Zr2TiS2Se4 (space group P-3m1) by optPBE-vdW => E_f -1.4 eV per atom
Mn2Fe3Ge (space group P63/mmc) by HSE06 => E_f 0.0 eV per atom
Co3PdGe4 (space group C2/m) by r2SCAN+rVV10 => E_f -0.1 eV per atom
Cr3Au5 (space group Cmmm) by r²SCAN (remark: not the ground state; doubtful: it includes the strain energy of another functional's geometry) => E_f 0.0 eV per atom
Pd6Si (space group P4/mmm) by PBEsol => E_f -0.4 eV per atom
Mg2HgSSe2 (space group Cmc2_1) by PBEsol => E_f -0.9 eV per atom
ordered Hg0.5Mg0.5Se0.5Te0.5 (space group P3m1) by SOGGA => E_f -0.5 eV per atom
C3H6MoN2O6 (space group P21/m) by MS1 (remark: doubtful: it includes the strain energy of another functional's geometry) => E_f -0.6 eV per atom
La2W (space group I4/mmm) by HSE06 => E_f 0.7 eV per atom
IrPd2NiSi4 (space group Pm) by PBEsol => E_f -0.6 eV per atom
Hf2Co7 (space group C2/m) by r²SCAN => E_f -0.2 eV per atom
Mg2Y3Sn (space group P-3m1) by r²SCAN => E_f -0.4 eV per atom
InLaGe2O7 (space group C2/m) by MACE-MPA-0 (machine-learned potential) => E_f -2.3 eV per atom
ordered Zr0.5Ti1.5B (space group P1), P1 ordering, 46% unlike pairs by PBEsol => E_f -0.5 eV per atom
La3RuAl (space group Fmmm) by PBEsol => E_f -0.3 eV per atom
ordered Rb2Zr0.5Ti0.5Sb2 (space group I222) by r2SCAN+SOC => E_f -0.6 eV per atom
YRh2P2 (space group P4/nmm) by SCAN (remark: doubtful: it includes the strain energy of another functional's geometry) => E_f -1.2 eV per atom
CoPt5Si3 (space group I-4m2) by PET-OMat-S (machine-learned potential) => E_f -0.7 eV per atom
MnNi5Ag6 (space group Immm) by vdW-DF-cx (remark: doubtful: it includes the strain energy of another functional's geometry) => E_f 0.3 eV per atom
VNi4S4 (space group I-42m) by r²SCAN => E_f -0.6 eV per atom
CuCd2ScTe4 (space group Ama2) by PET-OMAD-S (machine-learned potential) => E_f -0.5 eV per atom
hexagonal zinc thioindate (space group P-3m1) by rev-vdW-DF2 => E_f -0.7 eV per atom
UAg2Ge2 (space group I4/mmm) by r²SCAN => E_f -0.2 eV per atom
CuH2OCl (space group Pmma) by MACE-MPA-0+D3(BJ) (machine-learned potential) => E_f -0.8 eV per atom